{"formula": "rhombohedral ordered CdSnS₁.₅Se₀.₅", "sg": "R3m, No. 160", "case": "in the Pb₂Sn₂S₃Se lattice", "xc": "GW (G0W0 from r2SCAN)", "calculated smallest direct gap [eV]": 0.848}
{"formula": "tetragonal BaMgO₂", "sg": "P4/nmm, No. 129", "xc": "DFT-PBEsol", "remark": "doubtful: the cell is unstable against strain in DFT", "elastic constant C11 [GPa]": 98.96, "elastic constant C12 [GPa]": 178.5, "elastic constant C13 [GPa]": 43.03, "elastic constant C33 [GPa]": 175.2, "elastic constant C44 [GPa]": 39.97}
{"formula": "orthorhombic Mo₅Pt₃", "sg": "Cmmm, No. 65", "case": "in the Nb₅Pt₃ lattice", "xc": "WC", "density of states within about 0.2 eV of the Fermi level [states/eV per atom]": 1.074}
{"formula": "orthorhombic AlO", "sg": "Imm2, No. 44", "xc": "SG4", "volume [Å³/atom]": 15}